Zr<sub>4</sub>V<sub>8</sub>W<sub>4</sub>C<sub>5</sub>N<sub>3</sub> in Fmm2 | r2SCAN+SOC (remark: doubtful: it includes the strain energy of another functional's geometry) | mixing enthalpy with respect to Pmma ZrV<sub>2</sub>WN<sub>2</sub> and Pmma ZrV<sub>2</sub>WC<sub>2</sub>: 18.83 meV atom⁻¹